Calculated properties

| Compound | Space group | System | Functional | Remark | Result |
|---|---|---|---|---|---|
| HfK2H6 | #189 | K-site Rb, 1 out of 12 | PBEsol | - | calculated maximum gap around the Fermi energy 3.672 eV; calculated HOMO-LUMO gap 3.672 eV |
| monoclinic Ti$_{3}$SiO$_{8}$ | Pm, monoclinic | - | HSE06 | - | calculated maximum gap around the Fermi energy 4.297 eV; calculated HOMO-LUMO gap 4.297 eV |
| tetragonal Al$_{2}$GaIn$_{2}$As$_{5}$ | I-4m2, tetragonal | - | PBEsol | - | calculated maximum gap around the Fermi energy 0.482 eV; calculated HOMO-LUMO gap 0.482 eV |
| Rb2AgAuH6 | I4/mmm | neutral Ag vacancy, 40-atom cell | HSE06 | doubtful: the run may have ended in a false, metastable or unconverged electronic or spin state | calculated maximum gap around the Fermi energy 1.254 eV; calculated HOMO-LUMO gap 1.014 eV; maximum site-projected spin moment 0.124 Bohr magnetons |